crystal & symmetry & functional & result \\
\hline
Cu3AuSn6 & R-3m & PET-OMat-S (machine-learned potential) & G_VRH 19.57 GPa; Hill-averaged Young's modulus 53.47 GPa; elastic stiffness c11 89.81 GPa; elastic stiffness c12 57.16 GPa; elastic stiffness c13 50.19 GPa; elastic stiffness c33 104.6 GPa \\
FeCo2Te4 & C2/m & PET-OMat-S (machine-learned potential) & G_VRH 43.95 GPa; Hill-averaged Young's modulus 101.2 GPa; Voigt-Reuss-Hill Poisson ratio ν_VRH 0.151; polycrystalline longitudinal sound velocity 3.606 km s⁻¹; transverse sound velocity vt of the polycrystalline aggregate 2.313 km s⁻¹; Debye temperature from elastic constants 279.8 K \\
Sn5Ge3Si2 & Imm2 & PET-MAD-S 1.6 (machine-learned potential) & G_VRH 27.38 GPa; Hill-averaged Young's modulus 70.01 GPa; Voigt-Reuss-Hill Poisson ratio ν_VRH 0.279; empirical Vickers hardness estimate 4.134 GPa; polycrystalline longitudinal sound velocity 4.184 km s⁻¹; transverse sound velocity vt of the polycrystalline aggregate 2.317 km s⁻¹ \\
Cd5Mg3Se6Te2 & R3m & PET-MAD-S 1.6 (machine-learned potential) & G_VRH 16.11 GPa; Hill-averaged Young's modulus 43.18 GPa; elastic stiffness c11 70.31 GPa; elastic stiffness c12 34.29 GPa; elastic stiffness c13 30.01 GPa; elastic stiffness c33 76.10 GPa \\